DFT results

Hf2N2Se (Immm, no. 71) was studied in DFT-r2SCAN, where its shear modulus equals 66.1 GPa, its Young's modulus equals 170 GPa, its Poisson ratio equals 0.29, its density equals 8.82 g/cm³, its hydrostatic bulk modulus equals 133 GPa and its universal anisotropy index equals 1.8. MgCoPdO4 (Imma) was studied in r2SCAN+U, where its distance to the next valence band of its spin equals 0.24 eV. BaAu2GaAl (I-4m2, no. 119) was studied in DFT-r2SCAN, where its permittivity at 633 nm (ε1) equals -10 and its permittivity at 633 nm (ε2) equals 26. Ca2Cu5Au5 (Pmmm, no. 47) was studied in DFT-r2SCAN, where its permittivity at 633 nm (ε1) equals -9.9 and its permittivity at 633 nm (ε2) equals 10. Within DFT-r2SCAN, Zn5Ga7 (C2/m, no. 12) is found to have an interband ε2 (3 eV) of 6.4 and an interband ε2 (5 eV) of 1.1. Within DFT-r2SCAN, Mn3RhAs4 (P2/m, no. 10) is found to have an elastic constant (C44) of 31.5 GPa, an elastic constant (C55) of 61.2 GPa, an elastic constant (C66) of 58.6 GPa, an elastic constant (C15) of -1.0 GPa, an elastic constant (C25) of 3.4 GPa and an elastic constant (C35) of -7.3 GPa. Recoil-free γ-ray resonance absorption by tin-119 in Pd7SnAs2 (I4/mmm, no. 139) was studied in DFT-r2SCAN, where its isomer shift against CaSnO3 or SnO2 (Sn) equals 1.57 mm/s, its quadrupole splitting (Sn) equals 0.18 mm/s, its field gradient Vzz (Sn) equals -2.13 ×10²¹ V/m² and its field gradient's asymmetry (Sn) equals 0.00. Within r2SCAN+U, Lu2CuGe4O12 (P-1, no. 2) is found to have a net magnetic moment of 0.05 μB per atom.